Calculated properties

VPt4Pd2 (space group C2/m), (110) surface, 7.0 Å film by PET-MAD-S 1.6 (machine-learned potential) → surface energy 1.95 J/m2
BaSrCdAs2 (space group Cmc21), (010) surface, 8.7 Å film by r²SCAN+D4 → surface energy 0.73 J/m2
Cu4Ni2Sc (101) (space group I4/mmm), film 11.2 angstroms in thickness by PBEsol → surface energy 2.03 J/m2
NiCoAs (110) (space group F-43m), film 5.7 angstroms in thickness by HSE03 (remark: doubtful: it includes the strain energy of another functional's geometry) → surface energy 1.37 J/m2
AgPd2Ti2 (100) (space group P4/mbm), film 7.4 angstroms in thickness by r²SCAN+D3(BJ)-ATM → surface energy 2.21 J/m2
KCs2I3 (11-20) (space group P-3m1), film 10.5 angstroms in thickness by PET-OMat-S (machine-learned potential) → surface energy 0.12 J/m2
GaZnZr4 (101) (space group P4/mcc), film 4.1 angstroms in thickness by PBEsol → surface energy 1.79 J/m2
Fe8N (space group I4/mmm), (101) surface, 16.5 Å film by MACE-MPA-0 (machine-learned potential) → surface energy 2.43 J/m2
LaSc2Al2 (space group P4/mbm), (100) surface, 8.5 Å film by HSE06 (remark: doubtful: it includes the strain energy of another functional's geometry) → surface energy 1.41 J/m2
Pd3AuIn (space group Cmcm), (100) surface, 9.2 Å film by r²SCAN+SOC (remark: doubtful: it includes the strain energy of another functional's geometry) → surface energy 1.25 J/m2
LuCuAs2 (space group P4/nmm), (100) surface, 3.8 Å film by MACE-MPA-0 (machine-learned potential) → surface energy 0.85 J/m2
NbAs2 (100) (space group C2/m), film 12.2 angstroms in thickness by rev-vdW-DF2 (remark: doubtful: it includes the strain energy of another functional's geometry) → surface energy 1.68 J/m2
C14 Laves phase ScTc2 (space group P63/mmc), (10-10) surface, 9.0 Å film by LDA (remark: doubtful: it includes the strain energy of another functional's geometry) → surface energy 2.60 J/m2
GaTi (001) (space group I4_1/amd), film 4.8 angstroms in thickness by LDA (remark: doubtful: it includes the strain energy of another functional's geometry) → surface energy 1.62 J/m2
CuBaSi (100) (space group P4/nmm), film 4.2 angstroms in thickness by HSE12+SOC (remark: doubtful: it includes the strain energy of another functional's geometry) → surface energy 0.72 J/m2
Ni2RhRu (100) (space group I-4m2), film 3.6 angstroms in thickness by PBEsol → surface energy 2.85 J/m2
Y3ZnAl2 (space group P-3m1), (10-10) surface, 4.4 Å film by rSCAN (remark: doubtful: it includes the strain energy of another functional's geometry) → surface energy 1.22 J/m2
GaAuAg2F6 (010) (space group C2/m), film 12.8 angstroms in thickness by SevenNet-l3i5 (machine-learned potential) → surface energy 0.22 J/m2
SrMg2PtIn (space group I4mm), (100) surface, 13.1 Å film by SOGGA (remark: doubtful: it includes the strain energy of another functional's geometry) → surface energy 0.89 J/m2
Cr2O3 (space group Immm), (010) surface, 5.8 Å film by SOGGA (remark: not the ground state) → surface energy 1.26 J/m2
VCaGe3 (11-20) (space group P6_3/mmc), film 9.2 angstroms in thickness by PBEsol → surface energy 1.39 J/m2
Fe2P2O7 (space group C2/m), (010) surface, 4.0 Å film by PBEsol → surface energy 0.58 J/m2
VTi3O8 (010) (space group Immm), film 9.7 angstroms in thickness by HSE06 (remark: doubtful: it includes the strain energy of another functional's geometry) → surface energy 0.78 J/m2
AgBr3 (11-20) (space group R-3m), film 6.3 angstroms in thickness by PBEsol → surface energy 0.11 J/m2